With HSE06 hybrid DFT, we obtain for CaTaN2 (space group R-3m) a density of states within about 0.2 eV of the Fermi level of 0.260 states/eV per atom and a mean Fermi velocity of 7.134 10⁵ m/s.

Calculations on a (001)-oriented film of Sn₂In₂Mg₅ (about 12 Å thick (on the ordered crystal's own axes), with Cd for the outermost In) with r2SCAN meta-GGA (remark: doubtful) yield a density of states within about 0.2 eV of the Fermi level of 0.293 states/eV per atom.

Calculations on the (101) surface of Zr2Ta2Rh (space group I4/mmm) (6.5 Å film) with HSE06 hybrid DFT yield a density of states within about 0.2 eV of the Fermi level of 0.598 states/eV per atom.

With GGA-PBEsol, we obtain for a (110)-oriented film of ZnW₂Ti₃ (about 9 Å thick, with Zr for the outermost Ti) a density of states within about 0.2 eV of the Fermi level of 1.062 states/eV per atom.

Calculations on the (010) surface of CrCoP (space group Pnma) (3.5 Å film) with GGA-PBEsol yield a density of states within about 0.2 eV of the Fermi level of 1.128 states/eV per atom, a spin polarisation near the Fermi level of 27.05 % and a largest spin moment on one atom of 2.231 μB.

Calculations on a (110) film of Ta2NbRu2Cu (about 8 Å thick, with Ir for the outermost Ru) with HSE06 hybrid DFT yield a density of states within about 0.2 eV of the Fermi level of 0.447 states/eV per atom.

Calculations on the (110) Ru₄NbY₃ surface (space group P4/mmm) (4.6 Å film) with HISS yield a density of states within about 0.2 eV of the Fermi level of 0.305 states/eV per atom.

With GGA-PBEsol, we obtain for the (001) CrHf₂N₃ surface (space group I4/mmm) (6.6 Å film) a density of states within about 0.2 eV of the Fermi level of 0.349 states/eV per atom, a spin polarisation near the Fermi level of 13.44 % and a largest spin moment on one atom of 2.376 μB.

Calculations on the (100) surface of SrPdCuGe2 (space group I-4m2) (6.5 Å film) with DFT-LDA yield a density of states within about 0.2 eV of the Fermi level of 0.661 states/eV per atom.

With r2SCAN meta-GGA, we obtain for the (100) NbHf₃CN₂ surface (space group I4mm) (9.0 Å film) a density of states within about 0.2 eV of the Fermi level of 0.484 states/eV per atom.

Calculations on NiPt₃ (space group I4/mmm) with GGA-PBEsol yield a density of states within about 0.2 eV of the Fermi level of 1.758 states/eV per atom, a mean Fermi velocity of 2.789 10⁵ m/s, a spin polarisation near the Fermi level of -22.19 % and a largest spin moment on one atom of 0.550 μB.

With r2SCAN meta-GGA, we obtain for the (010) surface of Sc6GeSe2S3 (space group C2/m) (11.2 Å film) a density of states within about 0.2 eV of the Fermi level of 0.518 states/eV per atom.

Calculations on ZrNiP₂ (space group P4/nmm) with r2SCAN meta-GGA yield a density of states within about 0.2 eV of the Fermi level of 0.388 states/eV per atom.

Calculations on the (101̄1) SnPd₆La₂ surface (space group P3̄m1) (7.7 Å film) with GGA-PBEsol yield a density of states within about 0.2 eV of the Fermi level of 0.421 states/eV per atom.

With optPBE-vdW, we obtain for a (100)-oriented film of Co₂YBGe (about 7 Å thick (on the ordered crystal's own axes), with Pt for the outermost Co) a density of states within about 0.2 eV of the Fermi level of 0.519 states/eV per atom.

With GGA-PBEsol, we obtain for the (10-10) surface of Mg4Rh2Ag3 (space group P-3m1) (3.8 Å film) (remark: doubtful) a density of states within about 0.2 eV of the Fermi level of 0.404 states/eV per atom.

With rev-vdW-DF2, we obtain for the (100) Sn₂CuPdLa surface (space group P4/nmm) (4.5 Å film) a density of states within about 0.2 eV of the Fermi level of 0.759 states/eV per atom.

Calculations on the (010) ordered Ta₀.₅Nb₀.₅Ge₂ surface (space group C2/m) (10.1 Å film) with HSE06 hybrid DFT yield a density of states within about 0.2 eV of the Fermi level of 0.368 states/eV per atom.

Calculations on SnPd₃ (space group I4/mmm) with r2SCAN meta-GGA yield a density of states within about 0.2 eV of the Fermi level of 0.326 states/eV per atom and a mean Fermi velocity of 8.501 10⁵ m/s.

Calculations on the (100) Cu₃Ni surface (space group I4/mmm) (8.9 Å film) with WC yield a density of states within about 0.2 eV of the Fermi level of 0.514 states/eV per atom.

Calculations on a (110)-oriented film of CuK₂O₂ (about 11 Å thick (on the ordered crystal's own axes), with Hg for the outermost Cu) with GGA-PBEsol yield a density of states within about 0.2 eV of the Fermi level of 0.490 states/eV per atom, a spin polarisation near the Fermi level of -98.88 % and a largest spin moment on one atom of 0.384 μB.

With r2SCAN meta-GGA, we obtain for Mn2FePtNi2 (space group P4mm) a density of states within about 0.2 eV of the Fermi level of 0.509 states/eV per atom, a spin polarisation near the Fermi level of -44.65 % and a largest spin moment on one atom of 3.943 μB.

Calculations on TaPt2 (space group I4/mmm) with HSE06 hybrid DFT yield a density of states within about 0.2 eV of the Fermi level of 0.303 states/eV per atom and a mean Fermi velocity of 6.468 10⁵ m/s.

Calculations on the (110) Al₃NiRu₂ surface (space group P4/mmm) (8.4 Å film) with GGA-PBEsol yield a density of states within about 0.2 eV of the Fermi level of 0.768 states/eV per atom.